DFT results

Q: What does r2SCAN+rVV10 give for monoclinic K3HS [P21/m]?
A: The density ρ is 1.72 g/cm^3, the formation energy ΔE_cp relative to the most competing phases is 53 meV per atom and the atomization energy per atom is 2.47 eV/atom.

Task: estimate the r²SCAN result for monoclinic B5CN [C2].
Answer: density ρ 2.72 g/cm^3, formation energy ΔE_cp relative to the most competing phases 137 meV per atom and atomization energy per atom 6.54 eV/atom

Q: What does r2SCAN+D4 give for monoclinic MoO2(OH)2·H2O [C2]?
A: The density ρ is 2.85 g/cm^3 and the formation energy ΔE_cp relative to the most competing phases is 30 meV per atom.
When H2MoO4(H2O)1 (P21/c) is measured, the density is 3.124 g/cm³ (given as specific gravity).

Task: estimate the r²SCAN result for hexagonal potassium copper telluride KCuTe [P63/mmc].
Answer: density ρ 4.45 g/cm^3, formation energy ΔE_cp relative to the most competing phases -18 meV per atom and atomization energy per atom 3.04 eV/atom